{"compound": "AlP (F-43m) with a substitutional tin concentration of 1.5×10²¹ cm⁻³ (6.25% of the aluminum sublattice)", "system": "ordered doping, neutral -43m-symmetry centers, lattice parameters constrained to those of the undoped r2SCAN crystal", "method": "DFT (r2SCAN)", "remark": "not checked against measurements", "mean radius R_1 of the first coordination shell of Sn [angstrom]": 2.517, "displacement of the Sn atom from its ideal lattice site [angstrom]": 0.00, "avg. NN bond length of the replaced host atom (undoped) [angstrom]": 2.372}